Q: What does PBEsol ΔSCF on r2SCAN+rVV10 geometries give for a surface Zn atom (bonded to 3 F and O, and to F of the adsorbate; 1.2 Å below the adsorbate-free surface's top heavy atom) beside reacted NF3 (split into NO (with O from the slab, with no bond to the surface) and 3 × F (on Zn)) on fluorinated wurtzite ZnO(10-10), with 11.9 F per nm² (coverage 0.75 per nm²) (remark: its lab check passed, but had no case like this; the surface is metastable, as it has a lower form; other products may be lower)?
A: The Zn 2p3/2 binding energy shift relative to the substrate peak is 0.53 eV.